According to PBEsol, FeCoNi (No. 62) has a lowest optical phonon at the zone centre (negative if imaginary) of 111.8 cm⁻¹.
At the PET-OMAD-S+D3(BJ) (machine-learned potential) level, Hf₃TiS₂Se₆ (No. 5) shows a lowest optical phonon at the zone centre (negative if imaginary) of 70.20 cm⁻¹.
At the PBEsol level, Sn2Si3C4Ge (Imm2) shows a lowest optical phonon at the zone centre (negative if imaginary) of 43.25 cm⁻¹.
According to PBEsol, YAu2Ga2 (P4/nmm) has a lowest optical phonon at the zone centre (negative if imaginary) of 39.73 cm⁻¹.
According to EAM (force field), Pt₂Ag₅ (No. 12) has a lowest optical phonon at the zone centre (negative if imaginary) of 78.55 cm⁻¹.
According to PBEsol, TaWGe (P-62m) has a lowest optical phonon at the zone centre (negative if imaginary) of 71.97 cm⁻¹.
According to PBEsol, TaNb₈ (No. 139) has a lowest optical phonon at the zone centre (negative if imaginary) of 103.0 cm⁻¹.
According to PBEsol, YPt₂In (No. 11) has a lowest optical phonon at the zone centre (negative if imaginary) of 54.43 cm⁻¹.